First-principles data

According to r²SCAN, O interstitial at the asymmetric Σ75 (3 -4 0)/(2 -11 10) grain boundary in bcc Mo (52.2°) (stability rank 27 (of 142 sites, from the most stable down) by ML interatomic potential, 0.67 solute atoms per nm² of area) (remark: the solute changed the boundary's structure) has a shortest oxygen-molybdenum distance of 2.06 Å, a Bader charge qB of the O impurity of -1.24 e and an oxygen solute atomic volume from Voronoi tessellation of 12.1 Å³.